[r2SCAN+D3(BJ)-ATM] intermetallic TiMo6 (space group #2), Va_Mo⁰ (next to 8 Mo), 28-atom supercell, Ti-rich conditions (remark: doubtful: it includes the strain energy of another functional's geometry): ΔE_f = 3.7 eV
[DFT (LDA)] ordered MoS1.5Se0.5 (space group #31), Va_S⁰ (site 2 of 3), relative to the pure elements, supercell of 24 atoms: ΔE_f = 3.8 eV
[PBE+D3(BJ)] BiSbTe3, Bi_Sb⁰ in a sheet, relative to the pure elements, supercell of 20 atoms (remark: doubtful: it includes the strain energy of another functional's geometry): ΔE_f = -0.3 eV
[PET-MAD-S 1.6 (machine-learned potential)] LaB6 (lanthanum hexaboride) (space group #221), Va_B⁰, 28-atom supercell, La-rich conditions: ΔE_f = 2.4 eV
[DFT-PBEsol] Si (silicon), Li_i⁰, relative to the pure elements, supercell of 54 atoms: ΔE_f = 0.1 eV
[PET-OMat-S (machine-learned potential)] GeS2 (germanium(IV) sulfide) (space group #122), Va_S⁰, 24-atom supercell, Ge-rich conditions: ΔE_f = 0.8 eV
[DFT-PBEsol] TlGaPAs (space group R3m), neutral H interstitial, 28-atom cell, from the pure elements: ΔE_f = 1.0 eV
[DFT-PBE] TiSi2O6 (space group #5), Si_Ti⁰, relative to the pure elements, supercell of 36 atoms: ΔE_f = 0.9 eV